Calculated properties

| Compound | Case | Method | Remark | Cl vibrational frequency (frozen host, lowest of three modes) [cm^-1] | ν2 of Cl (fixed host, ν1 ≤ ν2 ≤ ν3) [cm^-1] | Highest of the three normal-mode frequencies of chlorine in a rigid host [cm^-1] |
|---|---|---|---|---|---|---|
| an extra Cl atom in amorphous W36Si14N50 | in one cell, at the highest saddle of the easiest endless path, with nearby atoms N 2.33, W 2.34, N 2.48, W 2.77, W 2.88 Å away | r2SCAN | a learned potential made the glass; no mode is imaginary here, as the unstable one also moves the host | 181 | 259 | 390 |